{"formula": "BH2 adsorbed on the (110) face of molybdenum already covered with 2.3 cyclopentadienyl ligands per square nanometer", "case": "lateral cell area: 1.75 nm²", "xc": "RPBE//rev-vdW-DF2", "remark": "the same calculation in rev-vdW-DF2 missed its lab check on clean surfaces; the clean surface's cell may differ in width", "change in adsorption energy from the clean surface (positive if weaker) [eV]": 0.17}
{"formula": "H2O(ad) on an Ir(111) slab preloaded with 1.9 C5H4Et groups per nm²", "case": "lateral cell area: 1.61 nm²", "xc": "rev-vdW-DF2", "remark": "this method missed its lab check on clean surfaces; the clean surface's cell may differ in width; it binds differently on the clean surface", "change in adsorption energy from the clean surface (positive if weaker) [eV]": 0.04}
{"formula": "H2(ads) on PhEt/Ru(10-15) (PhEt coverage 2.4 nm⁻²)", "case": "1.69 nm² cell, PhEt: ethylbenzene", "xc": "rev-vdW-DF2", "remark": "this method missed its lab check on clean surfaces; an adsorbed state may be short-lived; it may split as it lands; the clean surface's cell may differ in width; it binds differently on the clean surface", "change in adsorption energy from the clean surface (positive if weaker) [eV]": 0.53}
{"formula": "N2 on the (111) face of rhodium precovered by N,N′-dimethylacetamidinate at 2.5 per nm²", "case": "1.57 nm² cell, Me-amd: N,N'-dimethylacetamidinate", "xc": "optB88-vdW//rev-vdW-DF2", "remark": "the same calculation in rev-vdW-DF2 missed its lab check on clean surfaces; the clean surface's cell may differ in width", "change in adsorption energy from the clean surface (positive if weaker) [eV]": -0.10}
{"formula": "MoOCl4 adsorbed on the Si-terminated Mo3Si(110) surface pre-covered by 7.4 Cl nm⁻²", "case": "lateral cell area: 1.35 nm²", "xc": "r2SCAN+rVV10//rev-vdW-DF2", "remark": "the same calculation in rev-vdW-DF2 missed its lab check on clean surfaces; the layer rearranges into a higher form than its reference, and a lower one may exist; it binds differently on the clean surface", "change in adsorption energy from the clean surface (positive if weaker) [eV]": 2.29}
{"formula": "Ni(CH2CHCH2)Cp adsorbed on Ni/Si-terminated NiSi(111) precovered with 2.6 N(CH3)2 per nm²", "case": "lateral cell area: 1.16 nm²", "xc": "optB88-vdW//rev-vdW-DF2", "remark": "the same calculation in rev-vdW-DF2 missed its lab check on clean surfaces; it binds differently on the clean surface", "change in adsorption energy from the clean surface (positive if weaker) [eV]": 0.59}
{"formula": "Mo((CH3)3CN)2(N(CH3)2)2 adsorbed on Si-terminated tetragonal MoSi2(112) precovered with 4.8 CH3 per nm²", "case": "lateral cell area: 1.65 nm²", "xc": "r2SCAN+rVV10//rev-vdW-DF2", "remark": "the same calculation in rev-vdW-DF2 missed its lab check on clean surfaces; it binds differently on the clean surface", "change in adsorption energy from the clean surface (positive if weaker) [eV]": 2.80}